Simulation summary

* Zn$_3$P$_2$O$_8$ in #2, -0.75% [010] uniaxial strain: r2SCAN+D4 harmonic mean of the directional hole effective masses 1.688 m₀, E$_{strained}$ − E$_{unstrained}$ 0.147 meV per atom, axial stress under uniaxial loading (tensile positive) -0.589 GPa